DFT results

rhombohedral CoAl$_3$(11-20) surface [No. 166], film thickness 8.4 Å | r2SCAN meta-GGA (remark: doubtful: it includes the strain energy of another functional's geometry) | surface energy σ: 1.48 J m⁻²